DFT results

Cu7Zn4Ge (space group P1) by r2SCAN meta-GGA -> theoretical E$_g$ 0.00 eV
HfSe2S (space group P21/m) by DD-r²SCANH with spin-orbit coupling -> theoretical E$_g$ 1.09 eV